Crystal	Symmetry	Functional	L* value	CIELAB a*	CIELAB b*	CIE 1976 a,b chroma
Cs3In2Cl7	I4/mmm	r2SCAN+rVV10	21	-2	-13	13
YCu4P2	#136	r2SCAN	72	-3	-7	8
Sc6RuGa5	#65	r2SCAN	79	2	1	2
ScZrIrPd	F-43m	r2SCAN	72	9	16	18
Ca5Ag2Ga	#140	r2SCAN	86	0.00	0.00	0.00
Ba2Pd3PtSb4	#115	r2SCAN	70	11	9	14
Y2RhSn	#123	r2SCAN	78	0.00	5	5
W2Rh5Pt5	#12	r2SCAN	87	0.00	0.00	1
Zr3Ti2Ge3	P63/mcm	r2SCAN	78	-3	5	6
orthorhombic Ni4B3	-	r2SCAN	80	1	5	5
ordered Ta0.1Nb0.9	#123	r2SCAN	77	2	-3	4
B19 ZrPd	-	r2SCAN	76	4	11	11
La2Pt4AgAs3	#115	r2SCAN	73	0.00	-1	1
CaIrIn	#189	r2SCAN	82	-2	1	2
Mg3Al	#221	r2SCAN	94	-1	-1	1
KMo3S3	#176	r2SCAN	66	0.00	-9	9
AgGa2Se4	#111	r2SCAN+rVV10	46	0.00	-8	8
Y5Si3H	P63/mcm	r2SCAN	72	-1	-3	3
Sr2Mg3Si4	C2/m	r2SCAN	72	0.00	-2	2
Sr2Pt2Sn3	#12	r2SCAN	79	-3	4	5
AgMnOSe	#129	r2SCAN	46	-6	-15	16
CaRh3GaSi	#187	r2SCAN	84	-6	11	12
Ca3PdAu8	R3m	r2SCAN	79	4	-1	5
FeIr4CuGa2	#123	r2SCAN	77	-1	0.00	1